Mn2N (P-31m) by r2SCAN -> density of states within about 0.2 eV of the Fermi level 0.399 states/eV per atom, spin polarisation near the Fermi level -5.46 %, shear modulus (Hill average) 118.9 GPa, Young's modulus (Hill average) 300.8 GPa, elastic constant C11 362.8 GPa, elastic constant C12 134.6 GPa
ZrTeSe (P1, No. 1), ordered P1 structure with 58% unlike-atom pairs by HSE06 -> density of states within about 0.4 eV of the Fermi level 0.187 states/eV per atom
intermetallic MnAgCuAl (F-43m, No. 216), biaxially strained by +2% in the (001) plane, cell otherwise fixed by PBEsol -> net magnetic moment 0.92 μB per atom
intermetallic ZrTi2Nb6 (C2/m, No. 12) by r2SCAN -> bulk modulus 144 GPa